Q: What does r2SCAN give for monoclinic SrP3 (space group C2/m) (at T = 300 K)?
A: The lattice thermal conductivity within one 100 nm grain (a) is 1.6 W/(m K), the lattice thermal conductivity within one 100 nm grain (b) is 2.0 W/(m K) and the lattice thermal conductivity within one 100 nm grain (c) is 2.0 W/(m K).

Task: estimate the r²SCAN+U result for rhombohedral Co2FeSnO6 (space group R3) (at T = 300 K).
Answer: median free path (heat carriers) 94 nm, median speed (heat carriers) 3.7 km/s and median lifetime (heat carriers) 22 ps